Calculated properties

Compound & Space group & System & Theory & Remark & Result \\
\hline
Ag$_{2}$InBS$_{4}$ & I$\bar{4}$ & biaxially strained by +2% in the (001) plane & DFT (r2SCAN) & - & energy relative to the unstrained cell 3.160 meV/atom; mean in-plane stress, positive in tension 1.234 GPa \\
Cd$_{3}$InGa$_{2}$P$_{3}$Se$_{3}$ & Cm & - & DFT-PBEsol & - & bulk modulus 63 GPa \\
Sr$_{6}$ZrO$_{8}$ & Fm$\bar{3}$m & - & MACE-MPA-0 (machine-learned potential) & without LO-TO splitting & highest zone-center phonon 527 cm-1 \\
Ga$_{3}$NAs$_{2}$ & Imm2 & - & HISS & doubtful & computed band gap 0.5 eV \\
LaCoPtAs2 & I-4m2 & - & DFT (r2SCAN) & - & magnetic moment 0.3 μB/atom \\
Li$_{7}$Sb & P$\bar{6}$m2 & - & DFT (LDA) & - & density of states within about 0.2 eV of the Fermi level 0.319 states/eV per atom \\
PtSe2 & R-3m & at 2 GPa & rVV10 & - & lowest optical phonon at the zone centre (negative if imaginary) 158.9 cm⁻¹ \\
TaPdS2 & R-3m & on the lattice of VPdS2 & hybrid DFT (HSE06) & - & density of states within about 0.2 eV of the Fermi level 0.211 states/eV per atom; mean Fermi velocity 6.772 10⁵ m/s \\
BaMgHfSe$_{4}$ & P4/nbm & - & DFT-PBEsol & - & elastic Debye temperature 164.3 K \\
ordered TiS$_{1.25}$Te$_{0.75}$ & P3m1 & +1.2% [11$\bar{2}$0] uniaxial strain & DFT (LDA) & - & volume 21 Å³/atom \\
Cd$_{2}$Zr$_{3}$O$_{8}$ & C2/m & -0.8% [001] uniaxial strain & HISS+SOC & - & computed smallest direct gap 5.868 eV \\
PbSe$_{2}$ & P4$_{2}$/mnm & - & DFT-PBEsol & without LO-TO splitting & highest zone-center phonon 158 cm-1 \\
Ca$_{2}$Co$_{4}$B$_{4}$ON & Cmmm & +2.4% [100] uniaxial strain & DFT (r2SCAN) & - & lattice constant a 4.996 Å; lattice constant b 10.24 Å; lattice constant c 4.866 Å; density 5.190 g/cm³; mean distance to the nearest neighbour 1.828 Å; shortest distance from O to its first shell of neighbours 1.559 Å \\
ordered Mg$_{0.5}$Cd$_{0.5}$Se & R3m & - & hybrid DFT (HSE06) & - & computed band gap 2.3 eV \\
Ni$_{2}$Ga$_{2}$Si & P$\bar{3}$m1 & - & DFT (r2SCAN) & - & lattice constant a 3.916 Å; lattice constant c 4.896 Å; density 7.274 g/cm³; mean distance to the nearest neighbour 2.394 Å \\
Sr$_{2}$AlVO$_{6}$ & Fm$\bar{3}$m & in the unit cell of Sr$_{2}$AlTaO$_{6}$ & LDA (VWN) & - & computed band gap 1.2 eV \\
As$_{3}$BN$_{4}$ & P$\bar{4}$3m & - & hybrid DFT (HSE06) & - & computed band gap 0.0 eV \\
MoCo$_{8}$ & I4/mmm & - & DFT-PBEsol & - & density of states within about 0.2 eV of the Fermi level 1.245 states/eV per atom; spin polarisation near the Fermi level -52.84 %; shear modulus (Hill average) 122.4 GPa; Young's modulus (Hill average) 315.6 GPa; elastic constant C11 443.6 GPa; elastic constant C12 96.36 GPa \\
ScHf$_{2}$Pt$_{3}$ & P4/mmm & - & DFT (r2SCAN) & - & formation energy -1.1 eV/atom \\
Co$_{3}$Si & Pm$\bar{3}$m & biaxially strained by +1.5% in the (111) plane & LDA (VWN) & - & density of states within about 0.2 eV of the Fermi level 1.610 states/eV per atom; mean Fermi velocity 1.673 10⁵ m/s; spin polarisation near the Fermi level -35.77 %; largest spin moment on one atom 0.512 μB \\
SnPbGe$_{3}$Si$_{3}$ & Pm & biaxially strained by +1.6% in the (001) plane & PBEsol0 & - & computed smallest direct gap 0.771 eV; energy relative to the unstrained cell 7.505 meV/atom; mean in-plane stress, positive in tension 2.851 GPa \\
M'-type GdTaO$_{4}$ & - & - & DFT (r2SCAN) & without LO-TO splitting & highest zone-center phonon 808 cm-1 \\
Sn$_{2}$PbSi & P3m1 & at p = 1.5 GPa & DFT-PBEsol & - & volume 31 Å³/atom \\
Pb$_{3}$Ge$_{5}$ & Amm2 & biaxially strained by +1.5% in the (010) plane & SCAN & - & density of states within about 0.2 eV of the Fermi level 0.209 states/eV per atom \\